First-principles data

[Boltzmann equation in r2SCAN, with Ag's mass set to 197] AgCdO2 (P-1), temperature: 300, grain: 20, mass of: Ag, mass: 197.0: share of κ_lat due to interband phonon tunnelling at 300 K (r2SCAN, Boltzmann equation, mass substitution on one element) = 2.46 %, four-phonon contribution to the total scattering rate of heat-carrying phonons at 300 K with one element's mass modified (BTE, r2SCAN) = 11.6 %, mean free path Λ_50 at which the normalized cumulative κ_lat reaches 0.5 (r²SCAN BTE, one element's mass modified, T = 300 K) = 35.9 nm, a-axis lattice thermal conductivity κ_lat at 300 K with mass substitution on one element (r2SCAN, phonon BTE) = 4.78 W m-1 K-1, κ_L along b at 300 K (r2SCAN, phonon BTE, modified mass for one element) = 6.98 W m-1 K-1, c-axis lattice thermal conductivity at 300 K from the Boltzmann transport equation in r2SCAN with the atomic mass of one element altered = 5.61 W m-1 K-1
[PBE0] tetragonal Li₂BaPbO₄ (I4̄2m): theoretical energy band gap = 3.95 eV
[r²SCAN] B20 FeGe (P213): G-modulus = 66 GPa, modulus of elasticity = 164 GPa
[DD-RSH-CAM with spin-orbit coupling] ZrCuSiAs-type LaZnAsO: theoretical DD-RSH-CAM minimum direct gap minus fundamental gap = 0.00 eV
[r2SCAN+rVV10] trigonal Cs₃LaBi₂O₆ (P3̄m1): lattice contribution to the thermal conductivity along a at 300 K (Boltzmann transport, r2SCAN functional) = 2.36 W m-1 K-1, lattice contribution to the thermal conductivity along b at 300 K (Boltzmann transport, r2SCAN meta-GGA) = 2.36 W m-1 K-1, κ_L,c(300 K) from DFT (r2SCAN) + phonon BTE = 1.17 W m-1 K-1, phonon mean-free-path at a normalised accumulated thermal conductivity of 0.5 at 300 K (Peierls–Boltzmann equation, r²SCAN) = 30.1 nm, directionally averaged lattice thermal conductivity κ_l at 300 K for a monoisotopic composition (Peierls–Boltzmann equation, r2SCAN) = 1.96 W m-1 K-1, r2SCAN BTE 4ph share of heat-carrying phonon scattering at T = 300 K = 8.5 %
[r2SCAN+U+rVV10] triclinic Na₃Mn₂Cl₈ (P1̄): bulk modulus B = 25 GPa
[r2SCAN+rVV10] rhombohedral ZnSn₂As₂ (R3̄m): calculated density = 6.67 g/cm³, energy relative to the most stable decomposition products = 148 meV/atom, energy of cohesion = 3.00 eV per atom, total density of states (TDOS) at E_F = 0.26 per eV per atom
[r2SCAN+rVV10] monoclinic Na₂Al₂(PO₄)₂(SO₄) (Cc): G-modulus = 66 GPa, modulus of elasticity = 168 GPa
[r2SCAN+rVV10] orthorhombic AuGeTe (Pca2₁): G-modulus = 27 GPa, modulus of elasticity = 73 GPa
[r²SCAN] Ti5Ru (C2/m): ΔH_f = -0.28 eV per atom
[r2SCAN, harmonic] monoclinic KTa₃O₈ (P2₁/c): lowest zone-centre optical mode frequency calculated with r2SCAN (negative if imaginary) = 41 1/cm, highest Γ-point phonon frequency without LO-TO splitting (r2SCAN) = 930 1/cm, softest cell-doubling zone-boundary phonon in r2SCAN (imaginary frequencies given as negative) = 23 1/cm, frequency of the leading phonon instability in r²SCAN (negative, 0 if no mode is unstable) = 0 1/cm, ω_max (r2SCAN) = 935 1/cm, centre of gravity of the r²SCAN vibrational density of states = 364 1/cm
[r²SCAN] monoclinic SrSb₃ (C2/m): magnetic moment per atom = 0.00 μB/atom